DFT results

Ta3Nb3CN5 in Cm, no. 8, +1.6% biaxial strain parallel to (001), zero out-of-plane strain; DFT-PBE; DOS near EF (about ±0.4 eV) 0.283 states/eV per atom
Cs3MnBr5 in I4/mcm, no. 140; DFT-r2SCAN (remark: doubtful); electron band mass 6.52 mₑ